At the transition-state theory on rev-vdW-DF2//r²SCAN+rVV10 level, the reaction Ru(dmbd)(CO)3 → Ru(dmbd)(CO)2* + CO* (Ru(dmbd)(CO)3 = tricarbonyl(2,3-dimethylbutadiene)ruthenium) on bare Ru(0001) (1.01 nm² cell, gas at 10 Pa) (remark: this method missed its lab check on sticking probabilities; an upper limit; no saddle was found) shows a log10 of the reaction probability per collision (250 °C) of 0.0.